Calculations on CaAuLiGe2 (I-4m2) with PET-OMat-S (machine-learned potential) yield a VRH shear modulus G of 31.65 GPa, a Young's modulus (Voigt–Reuss–Hill average) of 80.96 GPa, an elastic stiffness c11 of 91.31 GPa, an elastic stiffness c12 of 34.26 GPa, an elastic stiffness c13 of 47.82 GPa and an elastic stiffness c33 of 115.5 GPa.

With r2SCAN meta-GGA, we obtain for BaAgSeF (P4/nmm) an atomic volume of 22.4 Å³ per atom.

Calculations on AlIn$_3$Te$_8$ (Cm) with optPBE-vdW (remark: doubtful: it includes the strain energy of another functional's geometry) yield an E$_{form}$ of -0.18 eV per atom.

With HSE06 hybrid DFT, we obtain for Ge3TiO8 (Pmmm) (on the lattice of Ge3SiO8) a calculated E$_{gap}$ of 3.33 eV.

Calculations on Ga2AlNP2 (P3m1) (+3% biaxial strain in the (0001) plane, other dimensions held) with TM (remark: doubtful: the result may have an error that comes from the set-up or the analysis) yield an E$_{strain}$ of 24.06 meV atom⁻¹.

Calculations on YAg$_5$ (F-43m) with r²SCAN-L yield an atomic volume of 19.8 Å³ per atom.

With DFT-LDA, we obtain for Li$_4$CuNI$_2$ (Immm) an electron effective mass of 0.38 m_e.

With WC, we obtain for CaRhAg (Imma) a DOS within ~0.2 eV of E$_F$ of 0.743 states/eV per atom.

With HSE06 hybrid DFT, we obtain for RbMgSbI$_6$ (P312) (at p = 8 GPa) a calculated E$_{gap}$ of 2.69 eV.

With DFT (PBEsol), we obtain for HfTi2AlC4 (Pmmm) (on the lattice of HfZr2AlC4) a ρ(300 K) of 55.0 uOhm cm.

With rVV10, we obtain for W$_2$TiSe$_4$Te$_2$ (P3m1) (lattice parameters set to W$_2$CrSe$_4$Te$_2$ values) a calculated E$_{gap}$ of 0.00 eV.

With r²SCAN+SOC, we obtain for Na$_2$MoF$_5$ (P4/mmm) (remark: not the ground state) a magnetic moment of 0.37 μB per atom.

Calculations on Al$_3$GaP$_2$As$_2$ (Amm2) (+1.6% [100] uniaxial strain, lateral dimensions fixed) with HSE06 hybrid DFT yield a calculated E$_{gap}$ of 1.95 eV.

With r2SCAN meta-GGA, we obtain for FeCo$_2$PdN (P4/mmm) ([110]–[001] shear strain: +1.12%) a lowest zone-center optical phonon frequency (negative if imaginary) of 155.9 cm⁻¹.

Calculations on CaS$_3$ (Aea2) with HSE06 hybrid DFT yield a calculated E$_{gap}$ of 2.04 eV.

With HSE06 hybrid DFT, we obtain for NbV$_2$C (Cmcm) a DOS within ~0.2 eV of E$_F$ of 0.281 states/eV per atom, a VRH shear modulus G of 168.8 GPa, a Young's modulus (Voigt–Reuss–Hill average) of 419.7 GPa, a ν$_H$ of 0.243, an aggregate compressional wave velocity V$_P$ of 8.218 km s⁻¹ and a v$_t$ (polycrystal) of 4.787 km s⁻¹.